cubic Sc2AgSn (space group Fm-3m) by r2SCAN → Sc-projected spin moment magnitude from a calculation with spin-orbit coupling 0.37 μB, total spin mag. moment incl. SO coupling 1.12 μB per formula unit
monoclinic Ca3Th2PuAs6 (space group C2/m) by r²SCAN+rVV10 → Pu-projected spin moment magnitude from a calculation with spin-orbit coupling 4.16 μB
monoclinic MnCu5Au4 (space group C2/m) by r2SCAN → Mn-projected spin moment magnitude from a calculation with spin-orbit coupling 4.13 μB
monoclinic Rb2NpCl2F4 (space group C2/m) by r²SCAN+rVV10 → Np-projected spin moment magnitude from a calculation with spin-orbit coupling 2.41 μB, total spin mag. moment incl. SO coupling 2.87 μB per formula unit
tetragonal Hg4MnTe5 (space group I-4) by r²SCAN+rVV10 → Mn-projected spin moment magnitude from a calculation with spin-orbit coupling 4.33 μB
Pd3Pt12Ga (space group P4/mmm) by r2SCAN → Pd-projected spin moment magnitude from a calculation with spin-orbit coupling 0.00 μB, Pt-projected spin moment magnitude from a calculation with spin-orbit coupling 0.00 μB
trigonal TiW3Fe8 (space group P3m1) by r2SCAN → Ti-projected spin moment magnitude from a calculation with spin-orbit coupling 0.41 μB, total spin mag. moment incl. SO coupling 19.49 μB per formula unit
rhombohedral CmAt3 (space group R-3) by r²SCAN+rVV10 → Cm spin moment magnitude (with SOC) 6.69 μB